Computed values

r2SCAN+rVV10 run on (01-18) ordered Hg0.5Cd0.5Te surface (R3m), top layer HgCdTe2, then HgCdTe2, from the bulk band edges finished: electron affinity = 5.02 eV
r2SCAN meta-GGA run on (130) SiO2 surface (C2/m), top layer O, then Si, from the bulk band edges finished: electron affinity = 2.03 eV; vs experiment: SiO2 (amorphous): electron affinity 0.9 eV (298 K)
HSE06 hybrid DFT run on Bi5O7(NO3) (P21/c), zirconium replacing bismuth, site multiplicity 4, Wyckoff letter e, coordinates 0.35 0.69 0.91 (remark: further charges may be stable) finished: transition level above valence band (+1/0) = 3.31 eV, transition level below conduction band (+1/0) = 0.60 eV
r2SCAN meta-GGA run on (10-10) LaNiSb surface (P63/mmc), top layer NiSb, then 2 La finished: work function = 4.09 eV
r2SCAN meta-GGA run on (100) TiNiCuIn surface (F-43m), top layer TiIn, then NiCu finished: work function = 4.22 eV
PBE0 run on hexagonal La2O3 (P-3m1), defect pair of fluorine replacing oxygen and germanium replacing lanthanum (remark: the host may rearrange around F_O–Ge_La(-2)) finished: transition level above valence band (0/-2) = 4.80 eV, transition level above valence band (-2/-4) = 4.85 eV
r2SCAN meta-GGA run on W2B (I4/mcm), (110) surface, ending in half a plane of W over 2 W finished: work function = 4.54 eV
r2SCAN meta-GGA run on (100) MgTiN2 surface (I41/amd), top layer MgTiN2, then MgTiN2, from the bulk band edges finished: electron affinity = 3.97 eV
DD-RSH-CAM run on KZn2(BO3)Cl2 (R32), lithium replacing zinc (remark: further charges may be stable) finished: transition level above valence band (0/-1) = 2.96 eV, transition level below conduction band (0/-1) = 5.71 eV
r2SCAN+rVV10 with HSE06 band edges run on Ga5As3Se3 (Pmm2), Cr on Ga's site, site 2g at 0 0.34 0.01 finished: zero phonon line (hole capture at charge -1) = 0.93 eV, relaxation energy (hole capture at charge -1) = 0.16 eV, mean phonon energy (hole capture at charge -1) = 22 meV, lower bound on the Huang Rhys factor (hole capture at charge -1) = 7.4, classical barrier to nonradiative capture (hole capture at charge -1) = 0.89 eV, emission peak if radiative (hole capture at charge -1) = 0.76 eV
r2SCAN+rVV10 on a learned potential's paths run on anti-CdCl2-type Y2C, yttrium vacancy diffusion, path: the easiest finished: migration barrier = 1.38 eV
r2SCAN+rVV10 run on (100) orthorhombic PbCl2 surface, top layer Cl, then Pb and Cl finished: outer atoms move out from slab middle (Cl) = 0.27 Å